Simulation summary

| crystal | case | method | remark | result |
|---|---|---|---|---|
| gaseous CoHF | name: fluorohydridocobalt | binary-encounter-Bethe (BEB) theory on Hartree-Fock orbitals with an ωB97M-V threshold | not checked against measurements; Hartree-Fock's electronic state may differ from DFT's | electron-impact total ionization cross section (TICS) at 100 eV 4.39 Å²; electron-impact total ionization cross section (TICS) at 200 eV 3.99 Å²; electron-impact total ionization cross section (TICS) at 500 eV 2.72 Å²; electron-impact total ionization cross section (TICS) at 1000 eV 1.77 Å² |
| clean (001)-oriented C54 TiSi₂ surface | I atom (bonded to Ti of the surface; one of 2 alike) of reacted SiH2I2 (split into SiH2 (on Si and Ti) and 2 × I (on Ti)), surface concentration Γ = 0.64 nm⁻² | RPBE ΔSCF on r2SCAN+rVV10 geometries | its lab check passed, but had no case like this; the thin slab distorts; the surface is metastable, as it has a lower form; other products may be lower | BE(I 3d5/2) relative to the Fermi edge with single-line experimental calibration 619.03 eV |
| In-Ga-Zn oxide (amorphous, 1:1:2 metal atomic ratio) | O atom (bonded to 1 In, 1 Ga and 2 Zn; 3.02 Å from the defect) at an O vacancy holding one H (charge -1; as H on metal; the missing O was bonded to 1 In, 1 Ga and 2 Zn; nearest metals Zn at 1.9 Å, Zn at 1.9 Å, In at 2.5 Å, Ga at 2.9 Å and In at 3.4 Å) | LAK on r2SCAN geometries | such values missed their lab check; a learned potential made the glass; it may ionize in a larger cell; metals trap two of the electrons, and in HSE06 such forms are almost never as stable as charge +1; includes a lasting rearrangement of the glass | nuclear quadrupole coupling constant C_Q of ¹⁷O 3.28 MHz |
| formation of the [Hf(OH)₅(H₂O)]⁻ anion by H⁺ release from aqueous [Hf(OH)₄(H₂O)₂] | - | PBE0-D3(BJ)/SMD//B3LYP-D4 with 12 explicit outer waters | the same calculation in ωB97M-V/SMD missed its lab check; the method's mean absolute error on like measurements is 2.2 log units | acid dissociation constant (pKa) at 25 °C 6.7 |